DFT results

## Ba$_2$TiF$_6$ in P2$_1$
r²SCAN+U results
crystal density: 4.62 g/cc

## Ca5GeP2 in Pbcm
DFT (r2SCAN) results
crystal density: 2.53 g/cc
decomposition energy ΔE$_d$ (compound minus competing phases): 48 meV atom⁻¹
cohesive energy per atom: 3.69 eV per atom